PBEsol gives orthorhombic ordered FrLiZn0.5Hg0.5Se2 (C222) an E_form of -1.0 eV atom⁻¹.

LAK gives Ti3Pt4Bi4 (I-42m) (remark: doubtful: it includes the strain energy of another functional's geometry) an E_form of -0.5 eV atom⁻¹.

r2SCAN gives tetragonal Al1 Au1 Ta2 (P4/mmm) an E_form of -0.2 eV atom⁻¹.

r2SCAN+SOC gives orthorhombic Ge1 Nb1 Pt1 (Pnma) an E_form of -0.6 eV atom⁻¹.

r2SCAN+rVV10 predicts that cubic Be3 Hg1 S4 (P-43m) has an E_form of -0.9 eV atom⁻¹.

HSE06 gives rhombohedral Ga4 Pd1 Rh2 Y1 (R-3m) (remark: doubtful: it includes the strain energy of another functional's geometry) an E_form of -0.8 eV atom⁻¹.

HSE06 predicts that LaZn2As2 (P-3m1) (remark: doubtful: it includes the strain energy of another functional's geometry) has an E_form of -0.8 eV atom⁻¹.

PBEsol predicts that tetragonal Au8 Ge1 (I4/mmm) has an E_form of 0.0 eV atom⁻¹.